Calculated properties

Task: estimate the DFT-r2SCAN result for KTiS2 [R3m].
Answer: Re(ε) at 633 nm 5.7 and imaginary relative permittivity (2nk) at 633 nm 0.55

Task: estimate the DFT-r2SCAN result for ScPt$_2$Cu [P4/mmm].
Answer: Re(ε) at 633 nm -1.0 and imaginary relative permittivity (2nk) at 633 nm 37

Task: estimate the DFT-r2SCAN result for TiMnCo$_2$Ir$_2$In$_2$ [P-4m2].
Answer: Re(ε) at 633 nm 15 and imaginary relative permittivity (2nk) at 633 nm 26

Task: estimate the DFT-r2SCAN result for Hf$_6$CuAl$_2$ [P-62m].
Answer: Re(ε) at 633 nm 4.0 and imaginary relative permittivity (2nk) at 633 nm 26

Q: What does DFT-r2SCAN give for Cs$_2$SrNpO$_6$ [Fm-3m]?
A: The Re(ε) at 633 nm is 4.5 and the imaginary relative permittivity (2nk) at 633 nm is 0.54.

Q: What does DFT-r2SCAN give for Zr4Zn2N [Fd-3m]?
A: The Re(ε) at 633 nm is 2.0 and the imaginary relative permittivity (2nk) at 633 nm is 20.

Q: What does DFT-r2SCAN give for La3MgPt2AuIn2 [Amm2]?
A: The Re(ε) at 633 nm is -2.9 and the imaginary relative permittivity (2nk) at 633 nm is 17.

Q: What does DFT-r2SCAN give for Ir2InGa2 [I4/mmm]?
A: The Re(ε) at 633 nm is -1.6 and the imaginary relative permittivity (2nk) at 633 nm is 18.

Task: estimate the DFT-r2SCAN result for Pd4Pt3P2 [P-1].
Answer: Re(ε) at 633 nm -2.6 and imaginary relative permittivity (2nk) at 633 nm 19

Task: estimate the DFT-r2SCAN result for ScMgZr2N [P4/mmm].
Answer: Re(ε) at 633 nm 3.6 and imaginary relative permittivity (2nk) at 633 nm 16

Q: What does r2SCAN+rVV10 give for GaBi2 [P6/mmm]?
A: The Re(ε) at 633 nm is -22 and the imaginary relative permittivity (2nk) at 633 nm is 14.

Task: estimate the DFT-r2SCAN result for Mg2Pt3Ge [P63/mmc].
Answer: Re(ε) at 633 nm -3.0 and imaginary relative permittivity (2nk) at 633 nm 19

Q: What does DFT-r2SCAN give for PtRh$_2$S$_4$ [Fd-3m]?
A: The Re(ε) at 633 nm is 8.9 and the imaginary relative permittivity (2nk) at 633 nm is 19.

Task: estimate the DFT-r2SCAN result for SrMg$_5$Ir$_2$ [Immm].
Answer: Re(ε) at 633 nm -6.4 and imaginary relative permittivity (2nk) at 633 nm 16

Q: What does DFT-r2SCAN give for Hf2NiPd [C2/m]?
A: The Re(ε) at 633 nm is -1.4 and the imaginary relative permittivity (2nk) at 633 nm is 19.

Task: estimate the DFT-r2SCAN result for Sr$_4$Cu$_3$Ag [Pmm2].
Answer: Re(ε) at 633 nm -9.3 and imaginary relative permittivity (2nk) at 633 nm 11